{"formula": "ordered Ge0.25Sn0.375Si0.375", "sg": "R3m", "xc": "GFN1-xTB (tight binding)", "bulk modulus [GPa]": 63}
{"formula": "ordered Ga0.2Al0.8As0.6Sb0.4", "sg": "R3m", "xc": "PET-OMat-S (machine-learned potential)", "bulk modulus [GPa]": 57}
{"formula": "Hf3Zr2N5", "sg": "C2/m", "xc": "PET-OMat-S (machine-learned potential)", "bulk modulus [GPa]": 245}
{"formula": "In2GaPAs2", "sg": "Cm", "xc": "PET-MAD-S 1.6 (machine-learned potential)", "bulk modulus [GPa]": 61}
{"formula": "ordered Sn0.5Ge0.5O2", "sg": "P2_1/c", "xc": "MACE-MPA-0 (machine-learned potential)", "bulk modulus [GPa]": 220}
{"formula": "Li9Sb2As", "sg": "Cmcm", "xc": "MACE-MPA-0 (machine-learned potential)", "bulk modulus [GPa]": 33}
{"formula": "BiSbI6", "sg": "R3", "xc": "PBE+D3(BJ)", "bulk modulus [GPa]": 12}
{"formula": "ordered In0.5Al0.5As0.25Sb0.75", "sg": "Pm", "xc": "PET-OMAD-S (machine-learned potential)", "bulk modulus [GPa]": 49}
{"formula": "ordered Cd0.75Hg0.25S0.25Te0.5Se0.25", "sg": "Cm", "xc": "PET-OMat-S+D3(BJ) (machine-learned potential)", "bulk modulus [GPa]": 42}
{"formula": "BaSr2PbO (barium strontium lead oxide)", "sg": "P4/mmm", "xc": "MACE-MPA-0 (machine-learned potential)", "bulk modulus [GPa]": 41}
{"formula": "intermetallic NbNiAl2", "sg": "I-4m2", "xc": "PET-OMat-S (machine-learned potential)", "bulk modulus [GPa]": 135}
{"formula": "Ga6Te2SSe3", "sg": "P321", "xc": "PET-OMAD-S+D3(BJ) (machine-learned potential)", "bulk modulus [GPa]": 36}
{"formula": "GaAl2PAs2", "sg": "Cm", "xc": "GFN1-xTB (tight binding)", "bulk modulus [GPa]": 65}
{"formula": "rock-salt lead(II) selenide", "observed": "bulk modulus 48.5 GPa", "xc": "PBE", "bulk modulus [GPa]": 47}
{"formula": "Sc3TiN4", "sg": "Pm-3m", "xc": "PET-OMat-S (machine-learned potential)", "bulk modulus [GPa]": 204}
{"formula": "intermetallic Ru2Fe4CoNi5", "sg": "I4mm", "xc": "PET-OMat-S (machine-learned potential)", "bulk modulus [GPa]": 192}